Q: What does LAK on r²SCAN geometries give for an O atom (bonded to 2 Ga and 2 Zn; to 2 Ga and 1 Zn without the defect; 3.80 Å from the defect) at interstitial H (charge +1; as a hydroxyl; nearest metals Zn at 2.3 Å, Zn at 2.6 Å, Zn at 2.6 Å, Zn at 2.7 Å and Ga at 2.8 Å) in InGaZnO<sub>4</sub> in the amorphous state (remark: such values missed their lab check; a learned potential made the glass)?
A: The NQCC C_Q for ¹⁷O is 1.53 MHz.

Q: What does r²SCAN with semicore states give for an O atom (bonded to 2 Ga and 1 Zn at 1.85 to 1.96 Å) in amorphous In-Ga-Zn oxide (In:Ga:Zn = 1:2:1) (defect-free, quenched sample 3) (remark: such values missed their lab check; a learned potential made the glass)?
A: The NQCC C_Q for ¹⁷O is 6.15 MHz.